InP (F-43m) at a substitutional Si doping level of 7.3×10²⁰ cm⁻³ (P-site dopant fraction x = 3.7%) (neutral dopants in a periodic supercell, lattice constants fixed at the undoped r2SCAN+rVV10 values, without SOC) was studied in HSE06 on r2SCAN geometries (remark: this method missed its lab check), where its rise of the absorption edge equals 0.229 eV, its optical effective mass of the holes equals 0.503 m_e and its unscreened plasma energy equals 1.41 eV.
The etch step (*O)SiF3 + H2S(g) → *OH + SiF3(SH)(g) (H2S breaking the last Si-O back bond; once the site has reacted with 2 HF) on amorphous SiO2 with 4.1 OH per nm² (at the Si that starts bonded to F at 1.56, F at 1.57, F at 1.57 and O at 1.60 Å, whose 1.60 Å bond breaks, 1.45 nm² cell) was studied in rev-vdW-DF2//r2SCAN+rVV10 (remark: r2SCAN+rVV10 missed its lab check on barriers; one patch of a glass that a learned potential made; one site of one small amorphous model; the surface is metastable, as it has a lower form), where its activation barrier (from the adsorbed state) equals 1.42 eV, its transition-state energy (relative to the separated reactants) equals 1.00 eV and its reverse barrier (from the adsorbed products) equals 0.67 eV.
gaseous ZnHI (name: hydridoiodozinc) was studied in ωB97M-V without VV10//ωB97X-D3(BJ) (remark: not checked against measurements), where its mean static electronic polarizability equals 9.15 Å³.
H⁺ fragment ion production via e⁻ + CH3CHF → CH3CF + H⁺ + 2e⁻ in the gas phase (parent molecule: 1-fluoroethyl radical) was studied in ωB97M-V//ωB97X-D3(BJ) (remark: not checked against measurements), where its thermochemical threshold energy at 0 K equals 17.11 eV.
Within HSE06 on r2SCAN geometries, an In atom (neighbours O at 2.16, 2.17, 2.20, 2.24, 2.37 and 2.46 Å; nearest metal In at 3.08 Å; 5.22 Å from the defect) at an O vacancy (charge +1; the missing O was bonded to 2 In and 2 Ga; nearest metals Ga at 1.9 Å, In at 2.0 Å, In at 2.6 Å, Ga at 2.7 Å and Zn at 3.0 Å) in amorphous oxide with a metal composition of In:Ga:Zn = 2:3:1 (remark: not checked against measurements; a learned potential made the glass; this method's Ga and In couplings were 30 to 70% too small in two measured radicals; the isotropic part lacks core polarization; this form is never the stable one in HSE06) is found to have an isotropic ¹¹⁵In hyperfine coupling of 31.4 MHz, a principal ¹¹⁵In hyperfine value (smallest in size) of 30.6 MHz, a principal ¹¹⁵In hyperfine value (middle in size) of 30.7 MHz and a principal ¹¹⁵In hyperfine value (largest in size) of 32.9 MHz.
the elementary step SiIN(CH3)2* → SiN(CH3)2* + I* over the silicon-terminated (021) facet of C49-phase TiSi2 (axis convention a < c < b) was studied in RPBE//rev-vdW-DF2, where its activation barrier from the adsorbed reactant equals 0.14 eV.
Within r2SCAN ΔSCF on r2SCAN+rVV10 geometries, a surface Zr atom (bonded to 6 O, and to N of the adsorbate; 1.0 Å below the adsorbate-free surface's top heavy atom) beside intact adsorbed SiMe2(NMe2)2 on clean monoclinic ZrO2(-111) surface (adsorbed at an areal density of 0.75/nm²) (remark: its lab check passed, but had no case like this; its calibration, in a metal, may not carry over; less sure for a transition metal in a compound) is found to have a core-level Zr 3d5/2 binding energy (from the vacuum level of the adsorbate-free surface, calibrated to one measured line) of 186.89 eV.
Within hybrid DFT (HSE06), the O vacancy paired with the O vacancy in C-type Y2O3 (charge -1, spin 1/2, about C2 symmetry, nucleus: O with 4 Y at 2.22 to 2.32 Å, 4.58 Å from the atom with the most spin, mean of 2 alike) is found to have an isotropic ¹⁷O hyperfine coupling a of -4.62 MHz, an axial ¹⁷O hyperfine coupling b (A∥ = a + 2b) of -0.83 MHz, a quadrupole coupling eQVzz/h of ¹⁷O of -0.68 MHz, a field-gradient asymmetry η of 0.45, a net spin on the atom (in its Voronoi cell) of 0.021 electrons and a net s spin on the atom (in its PAW sphere) of 0.001 electrons.
Within HSE06 on r2SCAN+rVV10 geometries, an Sc_Al–O_N complex at the 180° domain wall lying in the (11-20) plane of wurtzite AlN (armchair inversion domain boundary, charge state +1, defect pair at (0.333, 0.667, 0) and (-0.333, 0.333, 0) in the nonpolar parent cell, wall area 107 Å² per pair, wall kept planar during motion) (remark: not checked against measurements) is found to have a barrier for the same area of wall without the defect of 2.017 eV.
gaseous Bi(NMe2) (name: (dimethylamido)bismuth) was studied in binary-encounter-Bethe (BEB) theory on Hartree-Fock orbitals with an ωB97M-V threshold (remark: not checked against measurements; its ionization threshold is unsure; a ground state's spin is unsure), where its total electron-impact ionization cross section at 8 eV equals 0.210 Å², its total electron-impact ionization cross section at 10 eV equals 1.01 Å², its total electron-impact ionization cross section at 12 eV equals 2.03 Å², its total electron-impact ionization cross section at 15 eV equals 3.55 Å², its total electron-impact ionization cross section at 20 eV equals 6.26 Å² and its total electron-impact ionization cross section at 30 eV equals 9.94 Å².
Within LC-ωPBE-D3(BJ)/SMD//B3LYP-D4, the aqueous cleavage of the Si-N bond of Si(NH2)2(OH)-NHSiH3 (a cluster model of silicon nitride) by acetic acid (1 M etchant, 3 more waters treated explicitly, associative channel) (remark: this method missed its lab check; in ωB97M-V/SMD it lies below a neighboring minimum, so is no barrier from that side) is found to have a Gibbs energy of the third transition state relative to the separated reactants (H transfer, 25 °C) of -15.5 kJ/mol.
Co (space group P63/mmc, No. 194) was studied in RPBE on rescaled PBEsol geometries (remark: not checked against measurements), where its bulk ballistic conductance per area at 300 K (along [11-20]) equals 1.07 ×10¹⁵ S/m².